Task: estimate the PBEsol result for Co11IrPd12 (#156).
Answer: electronic DOS in a window of about ±0.4 eV centered on the Fermi energy 1.080 states/eV per atom, spin polarisation near the Fermi level -51.06 % and largest atomic spin magnetic moment 1.997 μ_B